At the HSE12 level, Ni2Ta4S7O5 (space group Amm2) (remark: doubtful: the cell and its end members may not have kept one structure) shows an energy relative to the composition-weighted average of NiTa2O6 and NiTa2S6 in their P42/mnm forms of 81.17 meV/atom.